Simulation summary

[r2SCAN+U+rVV10] TlCrGe₂Br₈ (P-3): calculated minimum direct band gap = 1.83 eV, calculated E_g (with SOC) = 1.60 eV
[HSE06] Cd₂Cl₃F (C2/m): calculated minimum direct band gap = 4.90 eV, calculated E_g (with SOC) = 4.90 eV